Computed values

crystal & space group & case & functional & remark & result \\
\hline
platinum dialuminide & Fm-3m & neutral missing Al atom, chemical-potential range limited by precipitation of the pure elements or by vacancies forming spontaneously, without other compounds as competing phases & PBEsol on r2SCAN geometries & not checked against measurements & E_f (Pt-rich) 1.21 eV; E_f (Al-rich) 2.51 eV \\
amorphous In-Ga-Zn-O (In:Ga:Zn = 2:1:3) & - & Zn atom (bonded to 5 O; 2.74 Å from the defect) at interstitial H (charge -1; as a hydroxyl; nearest metals Zn at 2.2 Å, In at 2.4 Å, In at 2.6 Å, Zn at 2.7 Å and Zn at 2.8 Å) & r2SCAN & not checked against measurements; a learned potential made the glass; it may ionize in a larger cell; metals trap two of the electrons, and in HSE06 such forms are almost never as stable as charge +1; without the cell's charged background, about 0.2 eV higher per unit of positive charge; with the core hole its sign may differ & Zn 1s XPS binding energy shift (initial-state approximation) referenced to the mean of all Zn sites in the defect-free film -0.06 eV; Zn 1s binding energy shift without final-state effects, relative to the same atom in the absence of the defect 0.18 eV \\
otherwise clean GaAs(110) & - & reaction AsH2* + H* → AsH* + H2(g) (elimination from an adsorbed fragment; the group's H leaves with the other site's H, and its As atom bonds to that site) at two bonded surface atoms (Ga-AsH2 and As-H), 1.35 nm² cell & HSE06-D3(BJ)//r2SCAN+rVV10 & not checked against measurements & ΔE to the non-interacting products (reaction energy) 0.72 eV \\
initial complex formed between HfI4 and CH3SH in the gas phase before protolytic cleavage to Hf(CH3S)I3 and HI & - & S = 0 & ωB97X-D3(BJ) & - & H–I distance (bond formed in the reaction) 3.41 Å; hydrogen-iodine bond order from Mayer analysis for the bond that the reaction forms 0.00 \\